## gaseous Fe(acac)2, name: bis(acetylacetonato)iron
PBE0-D3(BJ)//ωB97X-D3(BJ) results
remark: not checked against measurements
vertical IE: 7.02 eV
IP_ad: 6.64 eV
electron affinity (adiabatic): 0.16 eV